When (Bi, Na) co-doped BaZrO3 perovskite (1 Bi and 1 Na on Ba sites per 8 f.u.) (lowest arrangement found, stress-free, space group Pm) is calculated with HSE06 on r2SCAN+rVV10 geometries (remark: not checked against measurements), the calculated band gap Eg is 4.85 eV.
We ran rev-vdW-DF2 on a 4-layer stack of GaSe in AbbA CaaC AbbA BaaB stacking (sites lettered from the bottom, anions in capitals) (remark: not checked against measurements) and found that its calculated band gap Eg is 1.03 eV.
We ran HSE06 on r2SCAN+rVV10 geometries on anatase TiO2 with 1 Pb for Ti and 2 Ta for Ti in 16 formula units (lowest arrangement found, stress-free, space group P1) (remark: not checked against measurements) and found that its calculated band gap Eg is 2.22 eV.
When layered hexagonal phase of GaN containing strontium at 16.7% and tin at 16.7% of the cation sites, constrained to stay flat (stress-free, one quasi-random Ga32Sr8Sn8N48 cell) is calculated with HSE06 on r2SCAN+rVV10 geometries (remark: this method missed its lab check), the calculated band gap Eg (counting any defect levels) is 1.35 eV.